| Formula | Space group | Case | Method | Remark | Result | lab value |
|---|---|---|---|---|---|---|
| OsAsP | P2/m | 1 + 1 superlattice | r²SCAN | - | harmonic mean of the directional hole effective masses 0.316 m_0 | - |
| PdIrCo2Si4 | Pm, no. 6 | (2,2) superlattice | GGA-PBE | - | average volume per atom 13.2 Å³ per atom | - |
| CsLuSeS | P2/m, no. 10 | (1,1) superlattice | GGA-PBEsol | - | calculated bandgap energy 1.63 eV | - |
| WZ gallium(III) arsenide | - | - | MACE-MPA-0+D3(BJ) (machine-learned potential) | - | incompressibility 76 GPa | GaAs (F-43m): bulk modulus = 75.5 GPa |
| InAlGaN2Sb | Cm, no. 8 | (1,1) superlattice | GGA-PBEsol | - | ρ_calc 5.970 g/cm3; average nearest-neighbor distance ⟨dNN⟩ 2.141 Å; cell parameter a 6.128 Å; length of lattice vector b 12.13 Å; lattice constant c 6.118 Å; interaxial angle β in the conventional cell 117.9 degrees | - |
| InGaS2 | - | sheet, two layers, turned 180°, S over In | PET-OMat-S+D3(BJ) (machine-learned potential) | - | binding energy per unit area between the two layers 0.292 J/m² | - |
| SbAlNAs | P3m1, no. 156 | - | GGA-PBEsol | doubtful | near-Fermi-level density of states (DOS, window half-width ≈ 0.4 eV) 0.131 states/eV per atom | - |
| Y2Ir2MgAl | Pmma, no. 51 | (1,1) superlattice | SevenNet-0 (machine-learned potential) | - | incompressibility 110 GPa | - |
| MoWN2 | P3m1, no. 156 | (4,4) superlattice | r²SCAN | - | average volume per atom 10.1 Å³ per atom | - |
| tantalum(IV) sulfide | - | isolated sheet, two stacked monolayers, same orientation, sulfur over hollow sites | PBE+D3(BJ) | - | near-Fermi-level density of states (DOS, window half-width ≈ 0.2 eV) 0.734 states/eV per atom; binding energy per unit area between the two layers 0.521 J/m² | - |
| IrPt | P-6m2, no. 187 | (1,1) superlattice | WC | - | near-Fermi-level density of states (DOS, window half-width ≈ 0.4 eV) 1.555 states/eV per atom | - |
| Al2SbAs | P-4m2, no. 115 | (1,1) superlattice | GGA-PBEsol | - | polycrystalline transverse sound velocity 2.907 km s⁻¹; θD from the mean sound velocity 322.0 K | - |
| AsSbSe2Te | - | sheet, two layers, turned 180°, Se over As | DFT-LDA | doubtful: the k-points may have missed a band edge, or a crossing of bands | electron affinity (EA) 4.88 eV | - |
| NaLiAl2S4 | P3m1, no. 156 | (1,1) superlattice | SevenNet-l3i5 (machine-learned potential) | - | E_form -1.06 eV per atom | - |
| ZrNbCN | P4/mmm, no. 123 | (1,1) superlattice | PET-OMAD-S (machine-learned potential) | - | average volume per atom 11.5 Å³ per atom | - |
| Pb2GeSn | P-4m2, no. 115 | - | GGA-PBEsol | - | near-Fermi-level density of states (DOS, window half-width ≈ 0.4 eV) 0.222 states/eV per atom | - |